Simulation summary

α-cristobalite SiO2(101) with 4.9 Q³ silanols/nm², C atom (in a molecule with no bond to the surface; bonded to H, N and 2 C; one of 2 alike) of intact adsorbed SiH3(NiPr2), θ = 0.61 nm⁻² by r2SCAN ΔSCF on r2SCAN+rVV10 geometries (remark: not checked against measurements) -> core-level C 1s binding-energy shift (relative to C bonded to H, N and 2 C in gaseous SiH3(NiPr2)) 0.04 eV, initial-state part of the C 1s shift (relative to C bonded to H, N and 2 C in gaseous SiH3(NiPr2)) 0.69 eV, final-state (screening) part of the C 1s shift (relative to C bonded to H, N and 2 C in gaseous SiH3(NiPr2)) -0.65 eV